DFT results

| crystal | case | theory | remark | result |
|---|---|---|---|---|
| slab model of the orthorhombic Pca21 Hf₀.₅Zr₀.₅O₂ (011) surface (free-standing, 12 cation layers) | spontaneous polarization along c, Hf/Zr/Hf/Zr plane sequence, 3 H₂O/37 Å² adsorbed on each face, 1 H⁺/37 Å² shifted from the + face to the − face | one-shot HSE06 on r²SCAN+rVV10 orbitals and geometries | not checked against measurements; some molecules are loosely bound and turn easily; sensitive to the arrangement of H; the k-mesh can miss a band edge | IE (positive polar face) 7.22 eV; IP (P⁻ surface) 7.19 eV; E_vac − E_CBM at the positive polar face 1.57 eV; electron affinity χ of the negatively poled surface 1.54 eV; calculated E_g (counting any surface states) 5.65 eV |
| a free-standing (011) film of 4 cation layers cut from polar orthorhombic (Pca21) ZrO2 | polar axis c, with 1 × (F⁻ added on the positive face and O replaced by F on the negative face) per 38 Å² cell | r²SCAN+rVV10 | the same calculation in HSE06 missed its lab check; the k-mesh can miss a band edge | ionisation energy from the bulk band edge (polarisation's positive face) 8.43 eV; bulk-referenced IP on the negative side of the polarization 6.63 eV |
| a free-standing (001) film of 6 cation layers cut from polar orthorhombic (Pca21) HfO2 | polar axis c, with 2 × (O replaced by NH) on each face per 26 Å² cell, faces named by its polarization as cut | r²SCAN+rVV10 | not checked against measurements; the film left that phase as it relaxed, and what it became depends on the search; sensitive to the arrangement of H; the k-mesh can miss a band edge | IE (positive polar face) 4.95 eV; IP (P⁻ surface) 4.95 eV; E_vac − E_CBM at the positive polar face 1.35 eV; electron affinity χ of the negatively poled surface 1.35 eV; calculated E_g (counting any surface states) 3.60 eV |